{"compound": "CoNiRuW", "space_group": "Pmmm", "system": "+2% (001) biaxial strain", "method": "PBEsol", "density of electronic states g(E) within roughly 0.2 eV on either side of the Fermi level [states/eV per atom]": 0.768, "average electron speed at the Fermi level [10⁵ m/s]": 2.679, "DOS spin polarization near E_F [%]": -29.49, "largest local magnetic moment (spin contribution) [μ_B]": 0.535, "energy difference ΔE with respect to the unstrained lattice [meV per atom]": 14.74, "average in-plane stress (tensile positive) [GPa]": 8.908}
{"compound": "AuPd₃", "space_group": "I4/mmm", "system": "-0.75% (100) biaxial strain", "method": "LDA (VWN)", "density of electronic states g(E) within roughly 0.2 eV on either side of the Fermi level [states/eV per atom]": 1.638, "average electron speed at the Fermi level [10⁵ m/s]": 2.362}
{"compound": "D022 vanadium trialuminide", "space_group": "I4/mmm", "system": "-0.8% uniaxial strain parallel to [100]", "method": "r²SCAN", "density of electronic states g(E) within roughly 0.2 eV on either side of the Fermi level [states/eV per atom]": 0.213, "average electron speed at the Fermi level [10⁵ m/s]": 2.043, "energy difference ΔE with respect to the unstrained lattice [meV per atom]": 0.589, "axial stress under uniaxial loading (tensile positive) [GPa]": -1.627}
{"compound": "ordered SnCdSe₁.₅Te₀.₅", "space_group": "Pm", "method": "AM05", "density of electronic states g(E) within roughly 0.2 eV on either side of the Fermi level [states/eV per atom]": 0.100}
{"compound": "TiCu2Al", "space_group": "Fm-3m", "system": "+0.8% biaxial strain in the (001) plane", "method": "HSE06", "density of electronic states g(E) within roughly 0.2 eV on either side of the Fermi level [states/eV per atom]": 0.332, "average electron speed at the Fermi level [10⁵ m/s]": 6.515, "energy difference ΔE with respect to the unstrained lattice [meV per atom]": 0.396, "average in-plane stress (tensile positive) [GPa]": 0.586}
{"compound": "Pd4Zn3Al", "space_group": "I4/mmm", "method": "HISS+SOC", "density of electronic states g(E) within roughly 0.2 eV on either side of the Fermi level [states/eV per atom]": 0.261}
{"compound": "AgIn₆Pt", "space_group": "P-6m2", "method": "HSE12s+SOC", "density of electronic states g(E) within roughly 0.2 eV on either side of the Fermi level [states/eV per atom]": 0.396}
{"compound": "BiGaS₂", "space_group": "P2/c", "system": "lattice fixed to that of AlBiS₂", "method": "MS-B86bl", "density of electronic states g(E) within roughly 0.2 eV on either side of the Fermi level [states/eV per atom]": 0.121}
{"compound": "Pt₂Si₂Y", "space_group": "I4/mmm", "method": "r2SCAN+rVV10", "density of electronic states g(E) within roughly 0.2 eV on either side of the Fermi level [states/eV per atom]": 0.529}
{"compound": "FeRuScTi", "space_group": "F-43m", "system": "lattice fixed to that of ScZrRuFe", "method": "AM05", "density of electronic states g(E) within roughly 0.2 eV on either side of the Fermi level [states/eV per atom]": 0.894, "average electron speed at the Fermi level [10⁵ m/s]": 3.420, "DOS spin polarization near E_F [%]": -52.57, "largest local magnetic moment (spin contribution) [μ_B]": 0.640}
{"compound": "Al₃V₂", "space_group": "C2/m", "system": "-1% uniaxial strain parallel to [001]", "method": "LDA", "density of electronic states g(E) within roughly 0.2 eV on either side of the Fermi level [states/eV per atom]": 0.413}
{"compound": "Al₃CuLa₃Si₂", "space_group": "P-62m", "method": "HSE03", "density of electronic states g(E) within roughly 0.2 eV on either side of the Fermi level [states/eV per atom]": 0.459}
{"compound": "Zr3Ir2RhAl3", "space_group": "P-62m", "method": "MS2", "density of electronic states g(E) within roughly 0.2 eV on either side of the Fermi level [states/eV per atom]": 0.530}
{"compound": "ordered Ta₀.₅Nb₀.₅C", "space_group": "R3m", "method": "HSE12", "density of electronic states g(E) within roughly 0.2 eV on either side of the Fermi level [states/eV per atom]": 0.039}
{"compound": "Co₂Ru₃Ta", "space_group": "P-6m2", "method": "r2SCAN+rVV10", "density of electronic states g(E) within roughly 0.2 eV on either side of the Fermi level [states/eV per atom]": 1.089, "DOS spin polarization near E_F [%]": -0.33, "largest local magnetic moment (spin contribution) [μ_B]": 1.786}
{"compound": "CoTi₂", "space_group": "I4/mmm", "system": "under 2 GPa", "method": "r2SCAN+SOC", "density of electronic states g(E) within roughly 0.2 eV on either side of the Fermi level [states/eV per atom]": 0.759, "largest local magnetic moment (spin contribution) [μ_B]": 1.206, "largest single-atom μ_orb (magnitude) [μ_B]": 0.037}
{"compound": "CGeSi₈", "space_group": "R3m", "system": "+1.5% (10-10) biaxial strain, out-of-plane dimension fixed", "method": "TM", "density of electronic states g(E) within roughly 0.2 eV on either side of the Fermi level [states/eV per atom]": 0.065}
{"compound": "AgPdZr₄", "space_group": "Cmmm", "system": "lattice fixed to that of Zr₄PdCu", "method": "optPBE-vdW", "density of electronic states g(E) within roughly 0.2 eV on either side of the Fermi level [states/eV per atom]": 0.555}
{"compound": "Li₂SSnTe₂", "space_group": "P3m1", "method": "r²SCAN", "density of electronic states g(E) within roughly 0.2 eV on either side of the Fermi level [states/eV per atom]": 0.405}
{"compound": "AuPdRhZr", "space_group": "Pmmm", "system": "+1.6% uniaxial strain parallel to [010]", "method": "r2SCAN+SOC", "density of electronic states g(E) within roughly 0.2 eV on either side of the Fermi level [states/eV per atom]": 0.197, "average electron speed at the Fermi level [10⁵ m/s]": 3.642, "energy difference ΔE with respect to the unstrained lattice [meV per atom]": 2.483, "axial stress under uniaxial loading (tensile positive) [GPa]": 2.942}
{"compound": "A15 GaNb₃", "method": "PBEsol", "density of electronic states g(E) within roughly 0.2 eV on either side of the Fermi level [states/eV per atom]": 1.501}
{"compound": "HfNi₅", "space_group": "Cmmm", "system": "+1.5% (100) biaxial strain", "method": "LDA", "remark": "doubtful: the average over energy may be far from the value at the Fermi level itself, and can even change the other way", "density of electronic states g(E) within roughly 0.2 eV on either side of the Fermi level [states/eV per atom]": 1.041}
{"compound": "ordered Mg₀.₂₅Cd₀.₂₅Zn₀.₅", "space_group": "I4/mmm", "method": "PBEsol", "density of electronic states g(E) within roughly 0.2 eV on either side of the Fermi level [states/eV per atom]": 0.316, "arithmetic mean of the Voigt and Reuss shear moduli [GPa]": 13.81, "Young's modulus E in the Hill approximation [GPa]": 38.58, "c11 [GPa]": 95.66, "c12 [GPa]": 35.11, "c13 [GPa]": 55.40}
{"compound": "C₃NbTiW", "space_group": "P3m1", "method": "HSE06", "density of electronic states g(E) within roughly 0.2 eV on either side of the Fermi level [states/eV per atom]": 0.316, "arithmetic mean of the Voigt and Reuss shear moduli [GPa]": 71.83, "Young's modulus E in the Hill approximation [GPa]": 194.8, "c11 [GPa]": 317.9, "c12 [GPa]": 181.1, "c13 [GPa]": 172.1}
{"compound": "Al3Ni2", "space_group": "Immm", "system": "+2% biaxial strain in the (100) plane", "method": "LDA", "density of electronic states g(E) within roughly 0.2 eV on either side of the Fermi level [states/eV per atom]": 0.434}
{"compound": "Al₂Mg₆N", "space_group": "Fm-3m", "method": "MS0", "density of electronic states g(E) within roughly 0.2 eV on either side of the Fermi level [states/eV per atom]": 0.435}
{"compound": "TiVRu2N2", "space_group": "Imm2", "method": "PBEsol", "density of electronic states g(E) within roughly 0.2 eV on either side of the Fermi level [states/eV per atom]": 0.685, "Drude ħω_p (rms average over x, y and z) [eV]": 3.437, "direction-averaged ρλ [10⁻¹⁶ Ω m²]": 12.17}
{"compound": "MgHfPtZn", "space_group": "F-43m", "system": "-1.5% biaxial strain in the (001) plane", "method": "HSE06", "density of electronic states g(E) within roughly 0.2 eV on either side of the Fermi level [states/eV per atom]": 0.348, "average electron speed at the Fermi level [10⁵ m/s]": 5.006, "energy difference ΔE with respect to the unstrained lattice [meV per atom]": 2.953, "average in-plane stress (tensile positive) [GPa]": -1.841}
{"compound": "GeLu₃S₂", "space_group": "P-3m1", "system": "lattice fixed to that of Sc₃GeS₂", "method": "r2SCAN+D3(BJ)-ATM+SOC", "density of electronic states g(E) within roughly 0.2 eV on either side of the Fermi level [states/eV per atom]": 0.291}
{"compound": "HfNbTa", "space_group": "Imma", "system": "lattice fixed to that of HfTaW", "method": "PBEsol", "density of electronic states g(E) within roughly 0.2 eV on either side of the Fermi level [states/eV per atom]": 1.721, "Drude ħω_p (rms average over x, y and z) [eV]": 4.516, "direction-averaged ρλ [10⁻¹⁶ Ω m²]": 7.574}
{"compound": "3R-niobium disulphide", "system": "-1% (0001) biaxial strain", "method": "LDA+SOC", "density of electronic states g(E) within roughly 0.2 eV on either side of the Fermi level [states/eV per atom]": 0.900, "average electron speed at the Fermi level [10⁵ m/s]": 2.354}
{"compound": "AlNi₅", "space_group": "Cmmm", "system": "-4.5% uniaxial strain parallel to [001]", "method": "AM05", "density of electronic states g(E) within roughly 0.2 eV on either side of the Fermi level [states/eV per atom]": 1.180, "DOS spin polarization near E_F [%]": -41.82, "largest local magnetic moment (spin contribution) [μ_B]": 0.285}